DFT results

r²SCAN+rVV10 run on bare monoclinic ZrO2(-111), S atom (in C4H9S; bonded to C, and to Zr of the surface; accepting an H bond from O) of reacted BuSH (split into C4H9S (on Zr) and H (on O)), coverage 0.75 per nm² (remark: other products may be lower) finished: length of the S–C bond = 1.83 Å, r(S_ads–Zr_surf) = 2.61 Å, H···A distance as acceptor A in O–H···A = 2.44 Å, height along the surface normal, measured from the adsorbate-free slab's topmost heavy atom = 1.0 Å